Computed values

At the r²SCAN level, GaIrFeMn (F-43m) shows a bulk modulus of 166 GPa.

According to r²SCAN+U, NH₄NaNi₃(P₂O₇)₂·2H₂O (C2/c) has a field gradient Vzz (Na) of -1.16 ×10²¹ V/m², a field gradient's asymmetry (Na) of 0.49, a quadrupole coupling size (Na) of 2.92 MHz, a highest NQR line (Na) of 1.52 MHz, a field gradient Vzz (N) of -0.82 ×10²¹ V/m² and a field gradient's asymmetry (N) of 0.90.